First-principles data

formula  case  theory  remark  result
Ti substituting for Sc at the Σ3 (112)[1-10] symmetric tilt grain boundary in L1_2 Al3Sc  one solute per 1.64 nm² of boundary area  PBEsol  not checked against measurements; the cut leaves faces that lie above the crystal's plain ones  Rice-Wang embrittlement energy per solute atom, signed negative for embrittlers and positive for cohesion enhancers, solute at its lowest-energy site on either fracture surface 0.10 eV
Ir(111)/Si-terminated 3C-SiC(111) coincidence interface containing Th  Γ = 1/0.77 atoms/nm², 4:3 interface supercell, twisted by 30°, SiC lattice strained 1.9% and 1.9%  RPBE  the same calculation in r2SCAN missed its lab check; an idealized interface, with no sites tried inside the SiC; the conductor would break within itself first  free-surface minus interface segregation energy per solute atom (Rice-Wang, negative = embrittling), with the solute on the Ir fracture surface -2.14 eV
Zn-doped Rh Σ5 (210)[001] symmetric tilt grain boundary (fcc)  one solute per 0.81 nm² of boundary area  PBEsol  only its sign in r2SCAN was checked against measurements  Rice-Wang embrittlement energy per solute atom, signed negative for embrittlers and positive for cohesion enhancers, solute at its lowest-energy site on either fracture surface -0.78 eV
Cu_Ni substitutional defect at the (011) twin boundary in MnP-type NiSi  one solute per 0.66 nm² of boundary area  PBEsol  not checked against measurements  Rice-Wang embrittlement energy per solute atom, signed negative for embrittlers and positive for cohesion enhancers, solute at its lowest-energy site on either fracture surface -0.17 eV
Cl-for-Ru substitution at the CSL interface of RuAl(110) and WC-type TaN(0001) (Ta-terminated)  Γ = 1/1.51 atoms/nm², 6:10 interface supercell, twisted by 24.7°, TaN lattice strained 1.6% and -0.5%  RPBE  the same calculation in r2SCAN missed its lab check; an idealized interface, with no sites tried inside the TaN; the conductor would break within itself first  change in ideal work of separation per segregant atom, Rice-Wang thermodynamic model, segregant on the TaN fracture surface (negative if embrittling) -5.02 eV
interstitial F at the metastable form of the Σ5 (310)[001] symmetric tilt grain boundary in θ-CuAl2  one solute per 0.91 nm² of boundary area  PBEsol  not checked against measurements  Rice-Wang embrittlement energy per solute atom, signed negative for embrittlers and positive for cohesion enhancers, solute at its lowest-energy site on either fracture surface -0.92 eV
Si substituting for Al at the Σ5 (310)[001] symmetric tilt grain boundary in CsCl-type RhAl  one solute atom per 0.84 nm²  RPBE  not checked against measurements  Rice-Wang embrittlement energy per solute atom, signed negative for embrittlers and positive for cohesion enhancers, solute at its lowest-energy site on either fracture surface -0.41 eV
Ti at the coincidence interface of Ru(0001) with Ti-terminated TiN(111)  Γ = 1/1.01 atoms/nm², 16:13 interface supercell, twisted by 13.9°, TiN lattice strained 0.3% and 0.3%  PBEsol  the same calculation in r2SCAN missed its lab check; an idealized interface, with no sites tried inside the TiN; the conductor would break within itself first  change in ideal work of separation per segregant atom, Rice-Wang thermodynamic model, segregant on the TiN fracture surface (negative if embrittling) 2.10 eV
S substitution for Si at the Σ11 (113)[1-10] symmetric tilt GB in fluorite NiSi2  one solute per 0.72 nm² of boundary area  RPBE  not checked against measurements  change in ideal work of separation per segregant atom, Rice-Wang thermodynamic model, segregant remaining at its as-fractured site (negative if embrittling) -0.35 eV
Si-for-Al substitution at the CSL interface of Al3Sc(111) and WC-type TaN(0001) (Ta-terminated)  Γ = 1/0.87 atoms/nm², 1:4 interface supercell, twisted by 0°, TaN lattice strained -1.6% and -1.6%  PBEsol  the same calculation in r2SCAN missed its lab check; an idealized interface, with no sites tried inside the TaN; the conductor would break within itself first  change in ideal work of separation per segregant atom, Rice-Wang thermodynamic model, segregant on the Al3Sc fracture surface (negative if embrittling) -0.18 eV
interstitial H at the coincidence interface of NiAl(110) with Si-terminated 3C-SiC(111)  Γ = 1/1.16 atoms/nm², 10:14 interface supercell, twisted by 10.9°, SiC lattice strained 1.4% and -0.6%  RPBE  the same calculation in r2SCAN missed its lab check; an idealized interface, with no sites tried inside the SiC  change in ideal work of separation per segregant atom, Rice-Wang thermodynamic model, segregant on the NiAl fracture surface (negative if embrittling) -0.49 eV
F impurity at the bcc-Mo Σ11(113)[1-10] STGB  one solute per 0.99 nm² of boundary area  PBEsol  only its sign in r2SCAN was checked against measurements  Rice-Wang embrittlement energy per solute atom, signed negative for embrittlers and positive for cohesion enhancers, solute at its lowest-energy site on either fracture surface -3.31 eV
Si substituting for Al at the coincidence interface of Al3Sc(111) with two sheets of graphene  one solute atom per 0.87 nm², matched at 3:16 surface cells, rotated by 30°, graphene strained by 1.8% and 1.8%  RPBE+D4  the same calculation in r2SCAN missed its lab check; an idealized interface, with no sites tried inside the graphene  change in ideal work of separation per segregant atom, Rice-Wang thermodynamic model, segregant on the Al3Sc fracture surface (negative if embrittling) -0.01 eV
Σ5 (310)[001] symmetric tilt coincidence-site-lattice boundary in CsCl-type IrAl with Ti occupying the Ir site  one solute per 0.85 nm² of boundary area  RPBE  not checked against measurements  Rice-Wang embrittlement energy per solute atom, signed negative for embrittlers and positive for cohesion enhancers, solute at its lowest-energy site on either fracture surface -0.59 eV
Cl at the Rh/TiN coincidence phase boundary with (111) planes facing each other and Ti-terminated TiN  Γ = 1/1.00 atoms/nm², 16:13 interface supercell, twisted by 13.9°, TiN lattice strained -0.4% and -0.4%  RPBE  the same calculation in r2SCAN missed its lab check; an idealized interface, with no sites tried inside the TiN; the conductor would break within itself first  change in ideal work of separation per segregant atom, Rice-Wang thermodynamic model, segregant on the TiN fracture surface (negative if embrittling) -5.67 eV
Sb_Si at the (112)[1-10] symmetric tilt grain boundary in C11b WSi2  one solute per 0.82 nm² of boundary area  RPBE  not checked against measurements  Rice-Wang embrittlement energy per solute atom, signed negative for embrittlers and positive for cohesion enhancers, solute at its lowest-energy site on either fracture surface -1.92 eV
interstitial N at the metastable form of the coincidence interface of NiAl(110) with N-terminated wurtzite AlN(000-1)  Γ = 1/0.93 atoms/nm², 8:11 interface supercell, twisted by 12.4°, AlN lattice strained 3.7% and -2.7%  r2SCAN  this method missed its lab check; an idealized interface, with no sites tried inside the AlN; the clean interface may be only metastable; the conductor would break within itself first; the fracture surfaces are metastable  change in ideal work of separation per segregant atom, Rice-Wang thermodynamic model, segregant on the NiAl fracture surface (negative if embrittling) -0.49 eV; change in work of separation per unit area, solute on the NiAl fracture surface -0.08 J/m2
As substituting for Si at the coincidence interface of Si-terminated CoSi2(111) with N-terminated WC-type TaN(0001)  one solute atom per 0.86 nm², matched at 7:12 surface cells, rotated by 10.9°, TaN strained by -2.2% and -2.2%  r2SCAN  this method missed its lab check; an idealized interface, with no sites tried inside the TaN; a lower structure may exist; the clean interface may be only metastable; the conductor would break within itself first; the fracture surfaces are metastable  change in ideal work of separation per segregant atom, Rice-Wang thermodynamic model, segregant on the CoSi2 fracture surface (negative if embrittling) -1.13 eV; change in work of separation per unit area, solute on the CoSi2 fracture surface -0.21 J/m2
Ni-site W at the [1-10] symmetric tilt Σ3 (112) grain boundary in CsCl-type NiAl  one solute per 0.80 nm² of boundary area  RPBE  not checked against measurements  change in ideal work of separation per segregant atom, Rice-Wang thermodynamic model, segregant remaining at its as-fractured site (negative if embrittling) 0.84 eV
S at the Mo/SiO2 coincidence phase boundary, (110) plane of Mo against the O-terminated (0001) plane of α-quartz SiO2  Γ = 1/1.19 atoms/nm², 17:6 interface supercell, twisted by 4.7°, SiO2 lattice strained -0.9% and -4.3%  r2SCAN  this method missed its lab check; an idealized interface, with no sites tried inside the SiO2; the partner has distorted; the conductor would break within itself first; the fracture surfaces are metastable; the bare oxygen-rich face may have a lower form  free-surface minus interface segregation energy per solute atom (Rice-Wang, negative = embrittling), with the solute on the Mo fracture surface -2.28 eV; change in work of separation per unit area (solute on the Mo fracture surface) -0.31 J/m2
hcp-Ru STGB (11-22)[1-100] with Sn solute  one solute per 0.95 nm² of boundary area  PBEsol  only its sign in r2SCAN was checked against measurements  Rice-Wang embrittlement energy per solute atom, signed negative for embrittlers and positive for cohesion enhancers, solute at its lowest-energy site on either fracture surface -2.38 eV
Si at the coincidence interface of Cu(111) with two sheets of graphene  one solute atom per 0.66 nm², matched at 12:13 surface cells, rotated by 16.1°, graphene strained by -1.5% and -1.5%  r²SCAN+rVV10  the same calculation in r2SCAN missed its lab check; an idealized interface, with no sites tried inside the graphene  Rice-Wang strengthening energy η per solute atom (η < 0 for embrittlement, solute on the graphene side after separation) 5.07 eV; change in the work of separation per area (solute on the graphene fracture surface) 1.23 J/m²
substitutional Sb on Si sites at the (113) twin boundary of C54-TiSi2  areal solute density 1/0.72 nm⁻², indices referred to a cell with a < b < c  RPBE  not checked against measurements; the fracture surfaces are metastable  Rice-Wang embrittlement energy per solute atom, signed negative for embrittlers and positive for cohesion enhancers, solute at its lowest-energy site on either fracture surface -1.23 eV
S at the Cu(111)/Al-terminated wurtzite AlN(0001) coincidence interface  Γ = 1/0.72 atoms/nm², 13:9 interface supercell, twisted by 13.9°, AlN lattice strained -2.2% and -2.2%  r2SCAN  this method missed its lab check; an idealized interface, with no sites tried inside the AlN; the conductor would break within itself first; includes a transfer of charge that parted faces wouldn't have  change in ideal work of separation per segregant atom, Rice-Wang thermodynamic model, segregant on the AlN fracture surface (negative if embrittling) -3.36 eV; change in work of separation per unit area, solute on the AlN fracture surface -0.75 J/m2